Computed values

Compound & Theory & Remark & Result \\
\hline
1H-WS₂ monolayer, free-standing, with one top-side S point vacancy and one Cd atom & r²SCAN+rVV10 & not checked against measurements; assumes that the spin changes freely & barrier to pass through the sheet from where it lands (from above) 6.84 eV; barrier to pass through the sheet from where it lands (from below) 6.73 eV \\
one Sb atom on free-standing monolayer 1H-MoTe2 with one Te vacancy in the upper face & HSE06+rVV10 on r²SCAN+rVV10 geometries & not checked against measurements & barrier to pass through the sheet from where it lands (from above) 5.56 eV; barrier to pass through the sheet from where it lands (from below) 1.87 eV \\
single Ru adatom on suspended graphene with one C vacancy, biaxially stretched by 6% & RPBE on r²SCAN+rVV10 geometries & not checked against measurements; assumes that the spin changes freely; leaving the opening costs more & barrier to pass through the sheet from where it lands 1.74 eV \\
one Al atom on free-standing pristine monolayer 1H-WSe2, at 2% biaxial tension & r²SCAN+rVV10 & not checked against measurements; the saddle is unconfirmed & barrier to pass through the sheet from where it lands 1.72 eV \\
isolated Cs atom on suspended pristine bilayer SiO₂ (hexagonal) & RPBE on r²SCAN+rVV10 geometries & not checked against measurements & barrier to pass through the sheet from where it lands 3.58 eV \\
one Li atom adsorbed on freestanding graphene with an SW defect & RPBE on r²SCAN+rVV10 geometries & not checked against measurements & barrier to pass through the sheet from where it lands 3.26 eV \\
one Ga atom on free-standing monolayer 1T-HfS2 with one S vacancy in the upper face & RPBE on r²SCAN+rVV10 geometries & not checked against measurements & barrier to pass through the sheet from where it lands (from above) 2.67 eV; barrier to pass through the sheet from where it lands (from below) 2.43 eV \\
one Cs atom on free-standing graphene with a six-atom hole (one ring) whose 6 rim atoms are replaced by N & RPBE on r²SCAN+rVV10 geometries & not checked against measurements; leaving the opening costs more & barrier to pass through the sheet from where it lands 0.77 eV \\
one Na atom on free-standing monolayer 1H-MoS2 with O in place of both S atoms of one column & HSE06+rVV10 on r²SCAN+rVV10 geometries & not checked against measurements & barrier to pass through the sheet from where it lands 6.82 eV \\
one Nb atom on free-standing pristine monolayer 1H-MoSe2 & r²SCAN+rVV10 & not checked against measurements; a trap on the path costs more to leave; assumes that the spin changes freely & barrier to pass through the sheet from where it lands 0.69 eV \\
single Sb atom on free-standing ML 1H-MoSe₂ with one empty Se column & r²SCAN+rVV10 & not checked against measurements; leaving the opening costs more & barrier to pass through the sheet from where it lands 2.10 eV \\
one V atom on free-standing monolayer InSe with one Se vacancy in the upper face & rev-vdW-DF2 on r²SCAN+rVV10 geometries & not checked against measurements; a trap on the path costs more to leave; from below, a trap on the path costs more to leave; leaving the opening costs more & barrier to pass through the sheet from where it lands (from above) 0.37 eV; barrier to pass through the sheet from where it lands (from below) 0.30 eV \\
one Cl atom on free-standing graphene with a six-atom hole (one ring) whose 6 rim atoms each carry one H & HSE06-D3(BJ) on r²SCAN+rVV10 geometries & r2SCAN+rVV10 missed the one such barrier measured; partly strain, at r2SCAN+rVV10's lattice constant & barrier to pass through the sheet from where it lands 1.64 eV; energy relative to the free atom (at the transition state for passing through) 0.20 eV; energy relative to ½ Cl2 (at the transition state for passing through) 1.52 eV \\
one Pt atom on free-standing monolayer 1H-MoS2 with one S vacancy in the upper face, at 2% biaxial tension & HSE06+rVV10 on r²SCAN+rVV10 geometries & not checked against measurements & barrier to pass through the sheet from where it lands (from above) 4.35 eV; barrier to pass through the sheet from where it lands (from below) 1.47 eV \\
one Cd atom on a freestanding ML h-BN membrane with a double-vacancy (DV) defect & RPBE on r²SCAN+rVV10 geometries & not checked against measurements; leaving the opening costs more & barrier to pass through the sheet from where it lands 0.07 eV \\
isolated K atom on free-standing monolayer 1H-MoS₂ with one Re-for-Mo substitution & r²SCAN+rVV10 & not checked against measurements & barrier to pass through the sheet from where it lands 10.38 eV \\
Al adatom on freestanding h-BN (monolayer) with a four-atom pore, made by removing one N and its three neighbours, with all 6 rim atoms replaced by O & r²SCAN+rVV10 & not checked against measurements & barrier to pass through the sheet from where it lands 0.58 eV \\
single scandium adatom on suspended monolayer WS₂ (1H polytype) without defects & HSE06+rVV10 on r²SCAN+rVV10 geometries & not checked against measurements; assumes that the spin changes freely & barrier to pass through the sheet from where it lands 3.46 eV \\
one Ti atom on unsupported monolayer h-BN with one missing B atom & RPBE on r²SCAN+rVV10 geometries & not checked against measurements; leaving the opening costs more & barrier to pass through the sheet from where it lands 1.19 eV \\
single Mo atom on free-standing monolayer 1H-MoS₂ with one S of the top layer substituted by O & HSE06+rVV10 on r²SCAN+rVV10 geometries & not checked against measurements; a trap on the path costs more to leave; from below, a trap on the path costs more to leave; assumes that the spin changes freely & barrier to pass through the sheet from where it lands (from above) 1.78 eV; barrier to pass through the sheet from where it lands (from below) 1.66 eV \\
single Na atom on freestanding monolayer 1H-WSe₂ with a V_W defect & HSE06+rVV10 on r²SCAN+rVV10 geometries & not checked against measurements; a trap on the path costs more to leave; from below, a trap on the path costs more to leave; leaving the opening costs more & barrier to pass through the sheet from where it lands (from above) 0.86 eV; barrier to pass through the sheet from where it lands (from below) 0.86 eV \\
single Co atom on freestanding monolayer 1H-MoSe₂ with a V_Mo defect & r²SCAN+rVV10 & not checked against measurements; the atom falls into the opening, which then holds it; leaving the opening costs more & barrier to pass through the sheet from where it lands 0.00 eV \\
one W atom on free-standing monolayer 1H-MoS2 with O in place of one S of the upper face & r²SCAN+rVV10 & not checked against measurements; the atom pulls one of the sheet's from its place; a trap on the path costs more to leave; assumes that the spin changes freely & barrier to pass through the sheet from where it lands (from above) 1.78 eV; barrier to pass through the sheet from where it lands (from below) 3.65 eV \\
one Bi atom on free-standing monolayer 1H-TaS2 with O in place of one S of the upper face & RPBE on rev-vdW-DF2 geometries & not checked against measurements & barrier to pass through the sheet from where it lands (from above) 4.71 eV; barrier to pass through the sheet from where it lands (from below) 4.88 eV \\